DFT results

At the DFT (PBEsol) level, BCl<sub>2</sub>CsO<sub>3</sub>Zn<sub>2</sub> in No. 155 (remark: without LO-TO splitting) shows a top zone-centre optical mode of 1244 cm⁻¹. According to DFT (LDA), BiO<sub>2</sub>SSc in No. 99 (remark: doubtful: it includes the strain energy of another functional's geometry) has a ΔH<sub>f</sub> of -2.3 eV atom⁻¹. At the DFT (PBEsol) level, As<sub>3</sub>In<sub>4</sub>N in No. 38 (biaxially strained by -2.25% in the (001) plane, cell otherwise fixed) shows a lowest zone-centre optic mode frequency (negative when imaginary) of 28.02 cm⁻¹. According to DFT (r2SCAN), Cd2Ge2As3P in C2 has a harmonic mean of the directional hole effective masses of 0.073 m_e, a highest Γ-point phonon frequency of the simulation cell of 353.9 cm⁻¹ and an energy of mixing ΔE<sub>mix</sub> (reference states: CdGeP<sub>2</sub> and CdGeAs<sub>2</sub>, both in space group I-42d) of 2.528 meV/atom.